Computed values

uncovered (110) face of molybdenum, surface Mo atom (bonded to 10 Mo, and to N, C and Co of the adsorbate; 0.2 Å above the adsorbate-free surface's top heavy atom; one of 2 alike) beside intact adsorbed Co(CO)3(NO), coverage 0.89 × 10¹⁴ cm⁻²; r²SCAN+rVV10; shortest bond length Mo-Mo 2.70 Å; longest bond length Mo-Mo 3.24 Å; bond length Mo-N (to the adsorbate) 2.18 Å; bond length Mo-C (to the adsorbate) 2.28 Å; bond length Mo-Co (to the adsorbate) 2.62 Å
Hf substituted at the Ta position in non-crystalline TaC, average over sites; r2SCAN (remark: not checked against measurements; a learned potential made the glass); substitution energy (against bulk Hf and bulk Ta) -0.62 eV
a-InGaZnO (In:Ga:Zn = 1:3:6), O atom (bonded to 1 Ga and 3 Zn at 1.92 to 2.08 Å), pristine, quenched model 5; r2SCAN (remark: such values missed their lab check; a learned potential made the glass); quadrupole coupling C_Q of ¹⁷O 2.51 MHz; field-gradient asymmetry η 0.29
OH-terminated α-cristobalite SiO2(101), 4.9 single SiOH/nm², reaction O-H* + ReF6 → O-ReF5* + HF (first ligand exchange), 1.63 nm² surface cell; transition-state theory on RPBE//r²SCAN+rVV10 (remark: r2SCAN+rVV10 missed its lab check on barriers); log10 of the rate of crossing the barrier in s⁻¹ (from the gas at 1 Torr, per free site, 100 °C) -18.8; log10 of the rate of crossing the barrier in s⁻¹ (from the gas at 1 Torr, per free site, 200 °C) -14.9; log10 of the rate of crossing the barrier in s⁻¹ (from the gas at 1 Torr, per free site, 300 °C) -12.3; log10 of the rate of crossing the barrier in s⁻¹ (from the gas at 1 Torr, per free site, 400 °C) -10.5